{"formula": "MgPbSSe", "sg": "#10", "case": "neutral magnesium-on-lead antisite defect (next to 2 S and 4 Se), 32-atom cell", "xc": "r²SCAN", "avg. 1NN radial relaxation around the defect (+ outward, − inward) [Å]": -0.214, "maximum host-atom displacement [Å]": 0.469}
{"formula": "Hf3NbAl2C2", "sg": "P3m1", "case": "(11-20) surface, 8.0 Å film", "xc": "r2SCAN+SOC", "work function Φ [eV]": 3.20}
{"formula": "Cs4H3Br", "sg": "#47", "xc": "PET-MAD-S 1.6 (machine-learned potential)", "B0 [GPa]": 10}
{"formula": "rutile vanadium dioxide", "case": "scandium-on-vanadium substitution, 1 in 8", "xc": "HSEsol", "D(E) averaged from about 0.4 eV below to about 0.4 eV above EF [states/eV per atom]": 0.043, "spin polarization near the Fermi level [%]": 99.97, "total spin moment ms of the cell [Bohr magnetons]": 6, "largest on-site spin moment [Bohr magnetons]": 1.027}
{"formula": "TaV2W3", "sg": "#123", "case": "neutral missing vanadium atom, 24-atom cell, from the pure elements", "xc": "PET-OMAD-S (machine-learned potential)", "defect formation energy [eV]": 4.08}
{"formula": "Zr4RhGa", "sg": "#97", "case": "neutral rhodium-on-zirconium antisite defect, 24-atom cell", "xc": "TM", "D(E) averaged from about 0.4 eV below to about 0.4 eV above EF [states/eV per atom]": 1.061}
{"formula": "Ni3Au2CuSn6", "sg": "#162", "case": "(11-20) face, 3.5 Å film", "xc": "r²SCAN", "work function Φ [eV]": 4.61}
{"formula": "Cs2CrF6", "sg": "Fm-3m", "observed": "a = 9 Å (cubic)", "xc": "r²SCAN", "lattice constant a [Å]": 8.943, "D_calc [g/cm3]": 4.009}
{"formula": "La2NiAl4Ge2", "sg": "#139", "case": "yttrium-on-lanthanum substitution, 1 in 8", "xc": "optB88-vdW", "remark": "doubtful: it includes the strain energy of another functional's geometry", "energy of substitution [eV]": -0.04}
{"formula": "HfFeIrGa", "sg": "#216", "case": "(110) face, 8.7 Å film", "xc": "MS0", "magnetization M [μB per atom]": 0.36}
{"formula": "Co2AlSi2", "sg": "#164", "case": "gold-on-aluminum substitution, 1 in 6", "xc": "BLYP", "remark": "doubtful: it includes the strain energy of another functional's geometry", "energy of substitution [eV]": 2.32}
{"formula": "Ag4SiSe4", "sg": "#8", "case": "(010) face, 8.8 Å film", "xc": "HISS", "remark": "doubtful: it includes the strain energy of another functional's geometry", "specific surface energy [J/m2]": 0.21}
{"formula": "V3Mo", "sg": "#225", "case": "(110) face, 8.5 Å film", "xc": "WC", "work function Φ [eV]": 4.33}
{"formula": "KPbIrH6", "sg": "#156", "case": "neutral missing potassium atom, 72-atom cell", "xc": "r²SCAN", "total spin moment ms of the cell [Bohr magnetons]": 1, "largest on-site spin moment [Bohr magnetons]": 0.102}
{"formula": "Pb5CdS6", "sg": "#12", "case": "indium-on-lead substitution (site 3 of 3), 1 in 15", "xc": "r²SCAN", "remark": "doubtful", "energy of substitution [eV]": 0.50}
{"formula": "Sr4In2Ga", "sg": "#166", "case": "(10-11) face, 4.8 Å film", "xc": "GGA-PBEsol", "work function Φ [eV]": 2.48}
{"formula": "RuRh2Ga3", "sg": "#123", "case": "neutral ruthenium-on-rhodium antisite defect, 24-atom cell", "xc": "HSE", "D(E) averaged from about 0.4 eV below to about 0.4 eV above EF [states/eV per atom]": 0.218}
{"formula": "Sr2CdTeO6", "sg": "#12", "case": "(010) face, 5.7 Å film", "xc": "HSE", "mean NN distance [Å]": 2.054, "vertical distance between the film's topmost and bottommost nuclei [Å]": 4.905, "shortest interatomic contact [Å]": 1.848}
{"formula": "CuNi5Te8", "sg": "I-4m2", "case": "Mg substituting for Ni (4-fold site), 1 in 10", "xc": "r²SCAN", "D(E) averaged from about 0.4 eV below to about 0.4 eV above EF [states/eV per atom]": 0.615}
{"formula": "Sc5Co4Cu", "sg": "P4/mmm", "xc": "optB88-vdW", "remark": "doubtful: it includes the strain energy of another functional's geometry", "enthalpy of formation [eV atom⁻¹]": -0.43}
{"formula": "Zn3S2Te", "sg": "#44", "case": "neutral sulfur-on-tellurium antisite defect, 30-atom cell", "xc": "HSEsol", "calculated largest energy gap near the Fermi level [eV]": 2.114, "calculated E_LUMO − E_HOMO [eV]": 2.114}
{"formula": "RbAgH2Br4", "sg": "#23", "case": "(010) face, 12.1 Å film", "xc": "TASK", "electron affinity χ [eV]": 1.27}
{"formula": "TiPt8", "sg": "#139", "xc": "GGA-PBEsol", "D(E) averaged from about 0.4 eV below to about 0.4 eV above EF [states/eV per atom]": 0.835}
{"formula": "Zr2CoGa3", "sg": "#194", "xc": "GGA-PBEsol", "lowest ω_opt(Γ) (< 0 if imaginary) [cm⁻¹]": 76.41}
{"formula": "GaAl5P6", "sg": "R3", "case": "neutral Ga vacancy, 48-atom cell", "xc": "LDA", "remark": "doubtful: the moment doesn't fit the electron count, so bands are partly filled on this k-mesh", "calculated largest energy gap near the Fermi level [eV]": 1.397, "calculated E_LUMO − E_HOMO [eV]": 0.000}
{"formula": "Mg2Pd3Sn3", "sg": "#193", "case": "(10-11) face, 10.9 Å film", "xc": "GGA-PBEsol", "D(E) averaged from about 0.2 eV below to about 0.2 eV above EF [states/eV per atom]": 0.389}
{"formula": "In8Se7S", "sg": "#156", "case": "neutral missing indium atom (site 2 of 8), 48-atom cell", "xc": "HSE06+D3(BJ)", "calculated E_LUMO − E_HOMO [eV]": 0.000}
{"formula": "Y2Ir3AuSi4", "sg": "#21", "case": "neutral missing silicon atom (site 2 of 3), 40-atom cell", "xc": "HSE", "D(E) averaged from about 0.4 eV below to about 0.4 eV above EF [states/eV per atom]": 0.433}
{"formula": "PtCu6", "sg": "#148", "xc": "HSE", "remark": "doubtful: it includes the strain energy of another functional's geometry", "enthalpy of formation [eV atom⁻¹]": -0.09}
{"formula": "Mg3PtAu2", "sg": "P4/mmm", "case": "(110) surface, 11.2 Å film", "xc": "TASK", "calculated energy band gap [eV]": 0.00}
{"formula": "Rb2CuAgHfTe4", "sg": "#21", "xc": "r²SCAN", "D_calc [g/cm3]": 5.640, "mean NN distance [Å]": 2.931, "lattice constant a [Å]": 6.482, "b lattice parameter [Å]": 14.97, "c-axis length [Å]": 6.256, "average distance from Cu to its 4 nearest neighbors [Å]": 2.650}
{"formula": "Pd7InBi2Te2", "sg": "#139", "xc": "r²SCAN", "lattice constant a [Å]": 3.984, "c-axis length [Å]": 32.06}